Computed values

the reaction CCHCCHC* → CHCCHC* + C* on Ru(10-11) by rev-vdW-DF2 => C–C separation in the transition state of the bond undergoing scission 1.89 angstrom, ν_imag of the transition state (magnitude, slab frozen) 261 cm^-1, net Bader charge of the adsorbate at the transition state -1.54 e, change in forward activation energy on including zero-point energy -0.04 eV